Calculated properties

* three-coordinated Si bonded to one Ge, one O and one Si near the interface of HfO$_2$/SiO$_2$ on Si$_{0.5}$Ge$_{0.5}$(001) biaxially strained to Si, 0.4 Å into the Si0.5Ge0.5 from interface 4, the lower (001) face of Si0.5Ge0.5 against SiO2, total charge 0, reaction: among the atoms of Si• + HF, a step that breaks Hf-F and forms Si-F: r²SCAN + transition-state theory with a kT/h prefactor (remark: one path at one site in one model; a more direct path may be much lower; the products have a lower arrangement; not checked against measurements) common logarithm of the reverse rate per second at 125 °C 2.8, common logarithm of the reverse rate per second at 400 °C 7.2
* AlN(10-10) slab with each top Al terminated by a single OH and each top N by a single H, N atom (in C8H25HfN4; bonded to 2 C and Hf; one of 3 alike) of reacted Hf(NMe2)4 (split into C6H18HfN3 (on O) and C2H7N (with H from the slab, with no bond to the surface)), adsorbed at a surface density of 1.08 × 10¹⁴ per cm²: r²SCAN+rVV10 (remark: the surface is metastable, as it has a lower form; other products may be lower) minimum N–C bond length 1.44 Å, largest bond length d(N–C) 1.45 Å, N-Hf bond distance 2.10 Å, height z (z = 0 at the top heavy atom of the adsorbate-free surface) 2.7 Å